DFT results

Compound & Space group & Theory & ΔH$_{mix}$ relative to CdHgZn$_{2}$S$_{4}$ (R3m) and CdHgZn$_{2}$Se$_{4}$ (R3m) [meV/atom] \\
\hline
Cd$_{2}$Hg$_{2}$Zn$_{4}$Se$_{7}$S & Pm & DFT (PBEsol) & -4.030 \\